Simulation summary

| formula | symmetry | system | functional | remark | result |
|---|---|---|---|---|---|
| intermetallic MgZrAl | - | (101̄0) surface slab, ≈14-Å-thick layer with the outermost Al substituted by Ga, indices in the ordered crystal's lattice basis | PBEsol | - | ⟨dNN⟩ 2.818 Å; separation of the outermost nuclei along the surface normal 11.75 Å; distance from a substituted site to the nearest host atom in the film 2.742 Å |
| intermetallic Ti₂Pd₂Ag | P4/mbm | - | PBEsol | - | cell volume per atom 15.9 Å³ per atom |
| intermetallic Ti₃Co₂Cu | P3̄m1 | (112̄0) surface, 8.4 Å slab | r2SCAN | doubtful | magnetic moment 0.04 μB/atom |
| intermetallic Ag₂Al₃ | R3̄m | (101̄1) surface, 7.6 Å slab | PBEsol | - | surface energy per unit area 1.08 J m-2 |
| Cs₄TeHI | I4mm | - | HSEsol | - | calculated bandgap energy 2.86 eV |
| KRbU₂O₆ (potassium rubidium uranium oxide) | Fm3̄m | - | PBEsol+U | - | magnetic moment 0.20 μB/atom |
| SrMg2PtIn | I4mm | (100) surface, 13.1 Å film | PBEsol | - | surface energy per unit area 0.85 J m-2 |
| CaRu4Sn6 | I-42m | - | PBEsol | - | cell volume per atom 20.9 Å³ per atom |